HfZr3Si8 [Cm], Imm2 order by HSE06 (remark: doubtful: it includes the strain energy of another functional's geometry) => energy per atom referenced to the Cm atomic arrangement 0.018 meV per atom
In2AlGa3Se6 [P-1], P-1 order with 20% unlike pairs by MACE-MPA-0 (machine-learned potential) (remark: doubtful: it includes the strain energy of another functional's geometry) => energy per atom referenced to the Cm atomic arrangement 3.004 meV per atom
Ag₃AuCaIn₂Mg [R3m, no. 160], R3m-type order, 17% pairs of dissimilar atoms by SevenNet-0 (machine-learned potential) (remark: doubtful: the cells may differ in a second way, such as a distortion that only some of them made, so their differences needn't come from the stated change) => energy per atom referenced to the Cm atomic arrangement -10.39 meV per atom
intermetallic Co₂NiIr₂Al₅ [P1̄, no. 2], C2/m-type ordering by HSEsol (remark: doubtful: it includes the strain energy of another functional's geometry) => energy per atom referenced to the Cm atomic arrangement -5.768 meV per atom
ordered SnS₁.₅Se₀.₅ [P1̄, no. 2] by TPSS (remark: doubtful: it includes the strain energy of another functional's geometry) => energy per atom referenced to the Cm atomic arrangement -2.340 meV per atom
SeTeZr [P1, no. 1], P1-type order, 54% pairs of dissimilar atoms by HSE06 (remark: doubtful: it includes the strain energy of another functional's geometry) => energy per atom referenced to the Cm atomic arrangement 23.00 meV per atom
AgAlO₈SSe [C2/m, no. 12], C2/m-type order, 100% pairs of dissimilar atoms by PBEsol => energy per atom referenced to the Cm atomic arrangement -2.555 meV per atom
BeZnSe₂ (beryllium zinc selenide) [Cm, no. 8] by MACE-MPA-0 (machine-learned potential) => energy per atom referenced to the Cm atomic arrangement 27.78 meV per atom
BiSbS4 [P1], P1 order with 50% unlike pairs by rev-vdW-DF2 => energy per atom referenced to the Cm atomic arrangement 1.259 meV per atom
Ba₂Sr₂SnS₅ (barium strontium tin sulfide) [P1, no. 1], P1-type order, 56% pairs of dissimilar atoms by LDA (remark: doubtful: it includes the strain energy of another functional's geometry) => energy per atom referenced to the Cm atomic arrangement -6.101 meV per atom
Ag₂CdS₃SiTe [Pc, no. 7] by HSE06 => energy per atom referenced to the Cm atomic arrangement -8.493 meV per atom
ordered GeSe₀.₂₅S₀.₇₅ [P1, no. 1] by PET-OMat-S (machine-learned potential) (remark: doubtful: it includes the strain energy of another functional's geometry) => energy per atom referenced to the Cm atomic arrangement -0.197 meV per atom
FeCo2Ni2Pt [Amm2], Amm2 order with 50% unlike pairs by EAM (force field) => energy per atom referenced to the Cm atomic arrangement 0.233 meV per atom
CdCs₂Se₃SnTe [P2₁, no. 4] by LDA (remark: doubtful: it includes the strain energy of another functional's geometry) => energy per atom referenced to the Cm atomic arrangement -2.728 meV per atom
Hg₃Se₂Sn₃Te₄ [C2/m, no. 12], C2/m-type order, 50% pairs of dissimilar atoms by vdW-DF-C09 (remark: doubtful: it includes the strain energy of another functional's geometry) => energy per atom referenced to the Cm atomic arrangement 6.589 meV per atom
Na2BaSrB2O6 [C2/m], C2/m order with 40% unlike pairs by PBE0-1/3 (remark: doubtful: it includes the strain energy of another functional's geometry) => energy per atom referenced to the Cm atomic arrangement -0.276 meV per atom